Computed values

We ran r²SCAN on monoclinic Mg₄WTe₃O₁₆ (space group C2, No. 5) and found that its ΔE_mix vs. P2/c MgWO₄ and P2/c MgTeO₄ is -3.077 meV per atom.